DFT results

BaSrZrMnO$_{6}$ (space group Pmmm, orthorhombic) by DFT-PBE (remark: not the ground state; doubtful: the cell and its end members may not have kept one structure) => ΔH$_{mix}$ relative to Sr$_{2}$ZrMnO$_{6}$ (P4/mmm) and Ba$_{2}$ZrMnO$_{6}$ (P4/mmm) 2.821 meV/atom